reaction Zr(OH)₃-OZr(OH)₃ + CH3COOH (aq, Zr-O cleavage, ZrO₂ cluster model), 1 M etchant, 3 more waters treated explicitly, bond from the metal to the incoming group forms first by LC-ωPBE-D3(BJ)/SMD//B3LYP-D4 (remark: this method missed its lab check; the metal has fewer neighbors than in many solids, so may react far more easily than its film; the metal may hold too few waters; ωB97M-V's barriers on metals are below measured ones; forms with a further bridge, which can be much lower, were left out) -> activation free energy at 25 °C (largest rise from the reactants or any earlier minimum) 48.4 kJ/mol, log10(k_Eyring/s⁻¹) per bond at 25 °C with 1 mol/L etchant 4.3
Si-site vacancy in the interface region of SiO₂ on a 4H-SiC(11-20) substrate, 0.7 Å into the 4H-SiC from interface 1, at a site bonded to 3 C + 1 O, Fermi level at the VBM of 4H-SiC, against Si by r2SCAN (remark: one site in one model; the defect moves or rebonds away from this site; includes a wider rearrangement of the stack; its rebonding leaves an atom further out short of a bond; not checked against measurements) -> E^f (q = -1) 7.93 eV
an extra Ni atom in porous organosilicate glass (SiCOH) with two methyl groups to three Si, charge -1, mean over cells' lowest sites by r2SCAN (remark: this method missed its lab check; the glass is a bond-switching model) -> shortest Ni–X distance (X = any atom) 1.78 Å
oxygen vacancy in amorphous Ga–Sn–O (Ga:Sn = 1:1) by r2SCAN (remark: a learned potential made the glass; not checked against measurements; the RPA puts such levels lower in energy; some of its traps are shallow in r2SCAN, and may ionise in a larger cell; at some sites another trap is over 1 eV lower) -> site-to-site variation (standard deviation) of the +2/0 defect level 0.55 eV, spread (1σ) of the +2/0 defect transition level over sites, once any downhill hop has occurred in each charge state 0.56 eV, σ of ε(+2/0) over sites, both charges on the same site 0.46 eV
clean AlAs(001)-c(4×4)β, reaction PH3(g) → PH2* + H* (dissociative adsorption) at the two atoms of one dimer (bare As and bare As), mid-block dimer, 1.28 nm² cell by r²SCAN+rVV10 -> change in outward dipole moment per cell from the initial surface to the transition state 0.30 e Å, q_Hirshfeld(reacting P) at the TS 0.03 e, q_Hirshfeld(reacting H) at the TS -0.01 e
monoclinic hafnia, substitutional silicon on the hafnium site paired with substitutional silicon on the hafnium site, total magnetic moment 1 μB for q = +1 and 0 μB for q = 0 by HISS (remark: from an extrapolated curve; such values missed their lab check) -> lattice relaxation energy in charge state +1, starting from the relaxed structure of charge state 0 1.51 eV, Huang–Rhys factor in charge state +1, starting from the geometry of charge state 0 46
polar Pca2₁ phase of HfO₂ with 12.5 cat.% Y and compensating vacancies on 3.12% of O sites, coherent with the (111) plane of the polar phase at -2% biaxial strain, in its own most stable orientation, one SQS supercell (Hf₂₈Y₄O₆₂) by LDA (remark: not checked against measurements) -> energy above the polar Pca2_1 film -0.4 meV per formula unit
m-zirconium dioxide, substitutional osmium on the zirconium site, charge 0, spin 1, about C1 symmetry, nucleus: Zr with 7 O at 2.06 to 2.33 Å, 3.36 Å from the atom with the most spin by PBEsol on HSE06 geometries -> local spin population from Voronoi analysis 0.003 electrons
ZnO (space group P63mc), Cd on Zn's site at the threading screw (c-type) dislocation, Burgers vector [0001], line along [0001], lowest core structure found, one defect per 10.4 Å of line by r2SCAN (remark: this method missed its lab check in Si) -> dislocation binding energy of the defect with charge 0, positive if attractive 1.14 eV
H_i in the interface region of HfO₂ on In-terminated InAs(001), 4.7 Å into the amorphous HfO2 from interface 2, the lower cation-terminated (001) face of InAs against HfO2, bonded to 1 O at charge +1, bonded to 2 Hf at charge -1 by HISS (remark: one site in one model; shallow levels aren't counted) -> sole stable charge state within the InAs band gap 1 e
niobium trialuminide (NbAl₃) (space group I4/mmm) by r2SCAN -> mean net Bader charge per Nb atom -0.59 e, mean net Bader charge per Al atom 0.19 e
H atom transfer from adsorbed AlH₂F to the Al-terminated NiAl(100) surface, leaving AlHF* by optB88-vdW//rev-vdW-DF2 (remark: the same calculation in rev-vdW-DF2 missed its lab check) -> ETS − EIS, with the adsorbed reactant as initial state 0.40 eV, TS energy vs. gas-phase reactant -2.17 eV
hexagonal lanthana (space group P-3m1), substitutional yttrium on the lanthanum site paired with substitutional silicon on the lanthanum site, charge +1, atom: O with 1 Si at 1.68 Å, 1 Y at 2.28 Å and 2 La at 2.46 to 2.47 Å, 1.7 Å from the defect by r²SCAN ΔSCF (remark: such values missed their lab check) -> ΔEB(O 1s) relative to the same site in the perfect lattice 1.48 eV, O 1s XPS chemical shift vs. the mean of all oxygen sites in the defect-free crystal 1.61 eV, initial-state term of ΔEB(O 1s) (defective minus perfect crystal, same site) 0.74 eV, final-state term of the O 1s CLS (referenced to the equivalent site in the defect-free bulk) 0.74 eV
diamond-cubic germanium, tin at a substitutional site paired with phosphorus at a substitutional site, at the measured lattice, charge +1, C3v symmetry, local vibrational mode: the highest of 2, 2-fold degenerate by RPBE -> ω_harm (64-site cell, 1 k-point) 344 1/cm
SiClI* dissociation into SiCl* + I* on ScSi(010) (Sc/Si termination, c < a < b setting) by RPBE//rev-vdW-DF2 (remark: not checked against measurements; a bond is so stretched that an adsorbate may be little more than its pieces) -> ΔE_rxn (species adsorbed separately) -1.40 eV
loss of one H atom from adsorbed CHC(O)CHCO to the Rh(100) surface, leaving CC(O)CHCO* and H* by r²SCAN+rVV10//rev-vdW-DF2 (remark: not checked against measurements) -> ΔE_rxn (species adsorbed separately) 0.02 eV
TaBr5 adsorbed on Si-terminated TaSi2(10-12) precovered with 3.9 N(CH3)2 per nm², 1.53 nm² cell by rev-vdW-DF2 (remark: this method missed its lab check on clean surfaces; it may split as it lands) -> chemisorption or physisorption energy (negative if bound) -0.71 eV
ordered Mg₀.₁₂₅Zn₀.₈₇₅Se (space group F-43m), substitutional lead on the zinc site, alloy with ordered site occupancy, 4b crystallographic site with 4 adjacent selenium atoms, 2.47 Å away on average by HSE06 (remark: a further charge may be stable) -> most positive stable charge 2 e, lower limit of the stable charge states 0.00 e
deposition of ZrSi₂(s) from ZrI₄(g) and 4 SiH₃N(CH₃)₂(g), releasing 4 CH₃NCH₂(g), 2 SiI₂(g) and 8 H₂(g) by optB88-vdW//rev-vdW-DF2 (remark: this method missed its lab check, putting depositions too far uphill) -> ΔE_rxn (electronic) 8.85 eV, Gibbs free energy of reaction at 200 °C and 1 bar partial pressure of each gas 2.40 eV, Gibbs free energy of reaction at 300 °C and 1 bar partial pressure of each gas 1.27 eV, Gibbs free energy of reaction at 400 °C and 1 bar partial pressure of each gas 0.13 eV
gaseous MgCp(iPr)⁺, doublet, cation of: (cyclopentadienyl)(isopropyl)magnesium by ωB97X-D3(BJ) -> ZPVE 4.769 eV
bare InAs(110), surface In atom (bonded to 3 As, and to O of the adsorbate; 0.2 Å below the adsorbate-free surface's top heavy atom) beside the adsorbed product of the step H2O → OH* + H* (H2O dissociates at a bond to H), coverage 0.64 per nm² by HSE06 ΔSCF on r²SCAN+rVV10 geometries (remark: its lab check passed, but had no case like this; the product may have lower forms) -> In 3d5/2 BE shift from the substrate signal -0.26 eV
amorphous Ga-Zn-O with Ga:Zn = 2:1, Ga atom (with a share of the trapped electrons; neighbours O at 1.89, 1.91 and 1.97 Å; nearest metal Ga at 2.53 Å; 3.12 Å from the defect) at an O vacancy holding one H (charge -1; as H on metal; the missing O was bonded to 2 Ga and 1 Zn; nearest metals Ga at 1.8 Å, Ga at 1.9 Å, Ga at 3.1 Å, Ga at 3.1 Å and Zn at 3.3 Å) by r2SCAN (remark: not checked against measurements; a learned potential made the glass; metals trap two of the electrons; without the cell's charged background, about 0.2 eV higher per unit of positive charge; with the core hole its sign may differ) -> initial-state Ga 1s binding energy relative to the average for gallium in the defect-free film 0.07 eV, defect-induced initial-state shift in the Ga 1s binding energy of the same atom 0.14 eV
hexagonal boron nitride, nitrogen vacancy paired with substitutional magnesium on the boron site, at the measured lattice, charge -2, atom: Mg with 3 N at 1.92 to 2.34 Å and 2 B at 2.29 to 2.30 Å, part of the defect by HSE06 ΔSCF on r²SCAN geometries (remark: such values missed their lab check, which had only other elements; the frozen core may make Mg's shifts 10 to 20% too large) -> Mg 2p binding energy minus that of magnesium substituting for boron in charge state -1 -0.78 eV
amorphous Ta₂O₅ surface at a coverage of 4.7 OH per nm², C atom (bonded to H, N and C; one of 2 alike) of intact adsorbed pyridine, adsorption density 0.79 nm⁻² by PBEsol ΔSCF on r²SCAN+rVV10 geometries (remark: its lab check passed, but had no case like this; one small patch, and a learned potential made the glass; the surface is metastable, as it has a lower form) -> C 1s core-level binding energy (CLBE, from the surface's pre-adsorption vacuum level, aligned to one measured peak) 290.42 eV
interstitial O in amorphous In-Ga-Zn oxide (In:Ga:Zn = 2:1:2) by DD-PBE0 (remark: a learned potential made the glass; not checked against measurements; it may sooner change its charge at some sites; a lower hop is often missed) -> standard deviation over sites of the lowest single-hop barrier (charge -2, the spare oxide ion moves on) 0.25 eV
amorphous In-Ga-O with In:Ga = 2:1, O atom (bonded to 1 In and 2 Ga; 2.84 Å from the defect) at interstitial H (charge -1; as H on metal; nearest metals In at 1.8 Å, In at 2.0 Å, In at 3.0 Å, In at 3.4 Å and Ga at 3.5 Å) by r2SCAN (remark: not checked against measurements; a learned potential made the glass; usually not the lowest form at this charge; includes a lasting rearrangement of the glass; without the cell's charged background, about 0.2 eV higher per unit of positive charge; with the core hole its sign may differ) -> initial-state O 1s binding energy relative to the average for oxygen in the defect-free film -0.41 eV, defect-induced initial-state shift in the O 1s binding energy of the same atom -0.26 eV
the reaction Al(CH3CH(CH2)CH3)3* → Al(CH3CH(CH2)CH3)2* + CH3CH(CH2)CH3* on Al/Sc-terminated Al3Sc(111) precovered with 3.4 N(CH3)2 per nm², 2.03 nm² cell by rev-vdW-DF2 (remark: this method missed its lab check on clean surfaces' barriers; the layer rearranges into a higher form than its reference, and a lower one may exist; the barrier may be far too high, as the top wasn't joined to the reactant; getting through the layer probably has a higher barrier; no saddle, as the path falls straight to the products) -> maximum energy along the proposed reaction path, relative to the adsorbed reactant 0.47 eV, apparent activation energy along the proposed path, relative to the reactant in the gas phase 0.01 eV
amorphous InGaZnO4, Zn atom (bonded to 4 O; 3.31 Å from the defect) at an O vacancy with one H 4.0 Å away (charge -1; as H on metal; the missing O was bonded to 1 In, 1 Ga and 1 Zn; the metals nearest to the vacant site are Ga at 1.4 Å, In at 1.7 Å, Zn at 2.2 Å, Zn at 3.3 Å and In at 3.5 Å) by HSE06 on r²SCAN geometries (remark: such values missed their lab check; a learned potential made the glass; metals trap two of the electrons, and in HSE06 such forms are almost never as stable as charge +1) -> ⁶⁷Zn quadrupole coupling C_Q (eQV_zz/h) 17.6 MHz
the aqueous oxidation of the Si-H bond of SiH2(SiH3)-H (a cluster model of silicon) by peracetic acid with HF, 3 further explicit waters, etchant at 1 mol/L, its parts already together, an alternative to the lowest path found, multistep oxidation by LC-ωPBE-D3(BJ)/SMD//B3LYP-D4 (remark: this method missed its lab check) -> activation free energy at 25 °C (largest rise from the reactants or any earlier minimum) 154.2 kJ/mol
wurtzite gallium(III) nitride, gallium vacancy paired with substitutional scandium on the gallium site, charge 0, spin 3/2, about Cs symmetry, nucleus: Sc with 4 N at 1.99 to 2.11 Å, part of the defect, 4.63 Å from the atom with the most spin by HSE06 (remark: transition-metal guests' couplings missed their lab check) -> ⁴⁵Sc hyperfine tensor eigenvalue closest to zero -0.90 MHz, ⁴⁵Sc A-tensor principal component of intermediate magnitude -1.07 MHz, eigenvalue of the hyperfine matrix A(⁴⁵Sc) with the largest absolute value 1.34 MHz, core contribution to the ⁴⁵Sc Fermi contact term 0.20 MHz
F_O defect in a-In-Zn-O (In/Zn = 1/2), averaged over sites by HSE06 (remark: a learned potential made the glass; not checked against measurements; a lower hop is often missed; one hop doesn't show how mobile it is) -> minimum migration barrier for a single F hop in the +1 charge state 1.19 eV
interstitial Fe in amorphous HfO₂, q = -1, midgap Fermi level, mean over the most stable site in each supercell by HSE06 on r²SCAN geometries (remark: not checked against measurements; a learned potential made the glass; charge or spin leaves the guest in some cells; the glass settled further in some cells; this method may prefer other sites) -> solution energy relative to a free Fe atom 0.73 eV